Simulation summary

crystal, symmetry, case, functional, remark, result
triclinic SnHgS₂(100) surface, P-1, 3.7 Å film, LDA, -, density of states within about 0.2 eV of the Fermi level 0.315 states/eV per atom
tetragonal MoFe₄(001) surface, I4/mmm, 14.5 Å film, r²SCAN, -, mean distance to the nearest neighbour 2.485 Å; distance between the film's outermost nuclei 13.31 Å; shortest distance between two atoms 2.440 Å
MnGeCl4, C2/m, "sheet, 1 layer", HSE06, doubtful: it includes the strain energy of another functional's geometry, formation energy -1.18 eV/atom
trigonal RbMnVCl₆, P312, -, LDA, -, density of states within about 0.2 eV of the Fermi level 0.793 states/eV per atom; spin polarisation near the Fermi level 100 %; largest spin moment on one atom 4.277 μB
orthorhombic Ca₂Pd₃(110) surface, Cmce, 9.4 Å film, PBEsol, -, work function 3.64 eV
orthorhombic Ba₃SiS₃O₂, Cmm2, -, PBEsol, doubtful: the cell and its end members may not have kept one structure, energy of mixing from Ba3SiO5 and Ba3SiS5 in the P-43m structure -18.50 meV/atom
tetragonal La₄YIn₅(101) surface, P4/mmm, 11.2 Å film, r²SCAN, -, density of states within about 0.2 eV of the Fermi level 0.909 states/eV per atom
orthorhombic RhNi₃(001) surface, Pmmn, 8.8 Å film, PBEsol, -, surface energy 2.46 J/m2
orthorhombic Sc₃Cu(010) surface, Immm, 9.5 Å film, HISS, -, density of states within about 0.2 eV of the Fermi level 1.050 states/eV per atom
Rb3LaCl6, R-3, "neutral Rb vacancy (site 1 of 2), 30-atom cell, from the pure elements", PBEsol, -, formation energy 5.30 eV
monoclinic ordered Hf₀.₆₂₅Ti₀.₃₇₅C, Cm, -, HSE06, -, density of states within about 0.4 eV of the Fermi level 0.105 states/eV per atom
monoclinic Ni₄Au₂Cu₃, C2/m, -, HSE06, doubtful: it includes the strain energy of another functional's geometry, formation energy -0.02 eV/atom
tetragonal Sr₂PdPt₃Sb₄, P-4m2, "neutral antisite palladium on the antimony sublattice (site 3 of 3), 30-atom cell", r²SCAN, -, mean outward shift of the defect site's first shell of neighbours 0.225 Å; largest shift of a host atom 0.336 Å
In3Ga2As3Sb2, Imm2, "(100) surface, 4.3 Å film", PBEsol, -, surface energy 0.42 J/m2
Ru2RhCoAl4, R3m, "(11-20) surface, 10.4 Å film", LDA, doubtful: it includes the strain energy of another functional's geometry, surface energy 2.62 J/m2
Hf2NiGe2, C2/m, "(001) surface, 8.5 Å film", LDA, -, density of states within about 0.2 eV of the Fermi level 0.977 states/eV per atom